First-principles data

Compound	Space group	Method	Result
Ti₄Sb₂N	#55	DFT (r2SCAN)	Ti-site μ_spin magnitude (incl. SOC) 0.11 μ_B
Sr₈Sn₂Ge	#12	DFT (r2SCAN)	Sr-site μ_spin magnitude (incl. SOC) 0.13 μ_B; net spin moment μ_S from a spin-orbit calculation 3.88 μB per formula unit
NaPtUSe₃	#63	DFT (r2SCAN)	U-site μ_spin magnitude (incl. SOC) 1.68 μ_B
Fr3MoF6	Fm-3m	r2SCAN+U	Mo-site μ_spin magnitude (incl. SOC) 1.75 μ_B; net spin moment μ_S from a spin-orbit calculation 3.00 μB per formula unit